Calculated properties

Compound & System & Functional & Remark & Result \\
\hline
oxygen vacancy with incorporated hydrogen near the interface between amorphous HfO₂ and the amorphous InGaZn₄O₇ beneath it & at a depth of 1.8 Å in amorphous InGaZn₄O₇ from interface 1 & HSE06 & one site in one model; the passivant doesn't stay bonded at the defect & net spin magnetic moment in charge state +2 1 Bohr magnetons; d_min of the H atom (bond to O, q = +2) 1.014 Å; atomic charge of H in the intrinsic atomic orbital basis, charge state +2 0.34 e; maximum on-site spin moment from Hirshfeld partitioning, on In, charge state +2 0.28 Bohr magnetons \\
N dangling bond (backed by three Ga) with added H near the interface of Al2O3 on GaN(0001) & 1.3 Å from the Al₂O₃/N-face GaN(000-1) interface (interface 2), on the GaN side & HSE06 & one site in one model & net spin magnetic moment in charge state 0 0.00 Bohr magnetons \\
interstitial C inside the layer in free-standing monolayer 2H-WS2 & - & HSE06 & the same atoms are lower as another defect; such sites, shapes and spins missed their lab check & net magnetic moment from spin at q = +2 0.0 Bohr magnetons; shortest C–S bond length, charge state +2 1.59 Å; Bader partial charge on the C atom, cell charge +2 -1.24 e; net magnetic moment from spin at q = +1 1 Bohr magnetons; shortest C–W bond length, charge state +1 1.97 Å; Bader partial charge on the C atom, cell charge +1 -0.75 e \\
substitutional N on an O site with added H near the amorphous Al₂O₃/amorphous InGaZnO₄ interface & at a depth of 2.5 Å in amorphous InGaZnO₄ from interface 1 & HSE06 & one site in one model & net spin magnetic moment in charge state 0 0.00 Bohr magnetons \\